DFT results

Q: What does rev-vdW-DF2 give for the B27 TiSi(001) surface (10.0 Å film) (remark: doubtful: it includes the strain energy of another functional's geometry)?
A: The surface energy is 2.69 J/m².

Q: What does HSEsol give for a freestanding sheet of HfPtSSe₃ (space group Cm) (2 layers)?
A: The calculated smallest direct gap is 1.766 eV.

Q: What does MACE-MPA-0 (machine-learned potential) give for tetragonal Zr₂Fe?
A: The energy of formation is -0.14 eV per atom.

Q: What does DFT-LDA give for a neutral Ga-on-Se antisite (site 1 of 2) in Ga4TeSe2S (space group P3m1) (32-atom cell, from the pure elements) (remark: doubtful: it includes the strain energy of another functional's geometry)?
A: The defect formation energy is 2.78 eV.

Task: estimate the PET-OMAD-S (machine-learned potential) result for a (110) slab of roquesite (CuInS₂) (5.8 Å film).
Answer: surface energy 0.45 J/m²

Q: What does PBE+D3(BJ) give for the InGa₂PAs₂(112̄0) surface (space group P3m1) (8.1 Å film)?
A: The ionization potential is 5.04 eV.

Q: What does GGA-PBE give for a freestanding sheet of MoSeTe (space group P6₃mc) (3 layers) (remark: doubtful)?
A: The ionization potential is 5.51 eV.

Q: What does PBEsol+D3 give for the GeSi₂N₄(100) surface (space group P2₁/m) (13.5 Å film) (remark: doubtful: it includes the strain energy of another functional's geometry)?
A: The surface energy is 2.36 J/m².

Task: estimate the GGA-PBEsol result for the orthorhombic MgSiN₂(010) surface (9.7 Å film).
Answer: electron affinity 2.60 eV

Q: What does DFT-LDA give for Cd3MgZn2S4Se2 (space group P3m1)?
A: The mean electron mass is 0.12 electron masses.

Q: What does GGA-PBEsol give for a neutral Cu antisite on the Ni site (Cu_Ni) in Ni₂CuAl₃ (space group Cmmm) (24-atom cell)?
A: The mean outward shift of the defect site's first shell of neighbours is 0.035 Å and the largest shift of a host atom is 0.038 Å.

Q: What does r²SCAN give for a neutral P vacancy in NbP (space group I41md) (36-atom cell) (remark: doubtful)?
A: The calculated gap between filled and empty levels is 0.000 eV.

Measurements on GeTe (R3m) find an electron affinity of 4.2 eV (2e+20 carriers per cm³, from Al-Al2O3-GeTe junction, tunnelling).
Task: estimate the PBE+SOC result for the GeTe(100) surface (space group Pnma) (18.0 Å film).
Answer: electron affinity 3.60 eV

Task: estimate the HSE06@PBE result for Zr2Br5Cl3 (space group P1).
Answer: calculated band gap 4.21 eV

Task: estimate the GGA-PBE result for BaSrSbVO6 (space group Pm) (remark: doubtful: it includes the strain energy of another functional's geometry).
Answer: energy of formation -2.30 eV per atom

Q: What does DFT-LDA give for the Hf₃TiO₈(001) surface (space group Immm) (10.0 Å film)?
A: The electron affinity is 5.60 eV.

Q: What does r²SCAN give for Al5P2As3 (space group I-4m2)?
A: The volume is 21.9 Å³ per atom.

Task: estimate the PET-OMat-S (machine-learned potential) result for CoNiGeSi (space group P2₁).
Answer: lowest optical phonon at the zone centre (negative if imaginary) 124.6 cm⁻¹

Experimentally, Mo2N (phase not stated) has a work function of 5.33 eV.
Task: estimate the DFT-LDA result for the (11-20) surface of Mo2N (space group R-3m) (4.4 Å film).
Answer: work function 4.34 eV

Q: What does PBE+D3(BJ) give for the GaAl₂As₃(100) surface (space group I4̄m2) (10.1 Å film)?
A: The electron affinity is 4.30 eV.

Task: estimate the GGA-PBE result for the In₂Ga₂AlP₅(112̄0) surface (space group R3m) (8.0 Å film).
Answer: surface energy 0.63 J/m²

In the lab, BaSe (cubic, Fm-3m) shows an electron affinity of 0.95 eV (298 K).
Q: What does WC give for the (001) surface of rock-salt BaSe (space group Fm-3m) (6.6 Å film)?
A: The electron affinity is 2.14 eV.

Task: estimate the SevenNet-0 (machine-learned potential) result for the RuIrO₄(010) surface (space group Cmmm) (12.6 Å film).
Answer: surface energy 0.98 J/m²

Q: What does r2SCAN+D3(BJ) give for a freestanding sheet of Cu₂WP₂Cl₂ (space group Fmm2) (1 layer)?
A: The calculated band gap is 0.94 eV.